Calculated properties

According to PET-MAD-S 1.6 (machine-learned potential), Ag5Li3 (P4/mmm) has a formation enthalpy of -0.04 eV per atom.